DFT results

Q: What does PET-OMAD-S (machine-learned potential) give for Ti3Au3Zn3Al2Ga (P-1)?
A: The transverse speed of sound in a polycrystal is 2.308 km/s and the elastic Debye temperature is 309.7 K.

Q: What does PBEsol0 give for Pb substituting for Co in La2FeCoO6 (R-3) (1 in 4)?
A: The calculated widest gap near the Fermi level is 1.673 eV, the calculated gap between filled and empty levels is 0.000 eV, the net spin moment of the cell is 19 μB and the largest spin moment on one atom is 4.101 μB.

Q: What does r2SCAN give for a neutral interstitial boron atom in Ti6NO (P-31c) (64-atom cell, from the pure elements)?
A: The formation energy is -0.75 eV.

Task: estimate the HSE06 result for GaAl6As6Sb (R3m).
Answer: calculated widest gap near the Fermi level 1.001 eV and calculated gap between filled and empty levels 1.001 eV

Task: estimate the r2SCAN result for the (100) surface of AlBAs2 (P-4m2) (12.8 Å film).
Answer: mean distance to the nearest neighbour 2.212 Å, distance between the film's outermost nuclei 11.99 Å and shortest distance between two atoms 2.008 Å

Q: What does PBEsol give for Cs2UI5Br (I4mm)?
A: The formation energy is -1.41 eV/atom.

Task: estimate the rVV10 result for 2H-SnS2 (P-3m1).
Answer: hole mass (harmonic mean over directions) 0.639 m_e

Task: estimate the PBEsol+DMFT result for a (100) thin film of silver nickelate (AgNiO2) (about 10 Å thick (on the ordered crystal's own axes), with S for the outermost O).
Answer: largest lasting moment of a d shell in the paramagnet 1.091 μB and largest instantaneous moment of a d shell 1.450 μB

Task: estimate the PBEsol result for a neutral interstitial hydrogen atom in MnRh5Se8 (I-4m2) (28-atom cell).
Answer: largest shift of a host atom 0.178 Å

Task: estimate the r2SCAN result for Na substituting for Mg (site 1 of 3) in Mg3ZnO4 (Cm) (1 in 12).
Answer: net spin moment of the cell 1 μB and largest spin moment on one atom 0.260 μB

Task: estimate the r2SCAN+SOC result for a substitutional germanium impurity at the iridium site in CuAu-type NbIr (1 in 16).
Answer: density of states within about 0.4 eV of the Fermi level 0.743 states/eV per atom

Q: What does r2SCAN give for the (110) surface of La4YCu5 (P4/mmm) (7.5 Å film) (remark: doubtful: the cells may differ in a second way, such as a distortion that only some of them made, so their differences needn't come from the stated change)?
A: The work function is 2.93 eV.

Task: estimate the PBEsol result for a substitutional lead impurity at the indium site (4-fold site) in CaIn5O8 (F-43m) (1 in 20) (remark: doubtful).
Answer: substitution energy 0.11 eV

Task: estimate the optB88-vdW result for a substitutional antimony impurity at the tin site (site 4 of 4) in Sn4S6SeTe (P3m1) (1 in 16) (remark: doubtful: it includes the strain energy of another functional's geometry).
Answer: substitution energy 0.81 eV

Q: What does HSE06 give for the (010) surface of Ti6CoCu5 (Cmm2) (12.9 Å film) (remark: doubtful: it includes the strain energy of another functional's geometry)?
A: The surface energy is 1.78 J/m2.

Task: estimate the HISS result for the (001) surface of B19 MoRh (Pmma) (4.8 Å film).
Answer: calculated band gap 0.00 eV
In experiments on bulk MoRh (phase not stated), the band gap is 0 eV (a metal, no gap).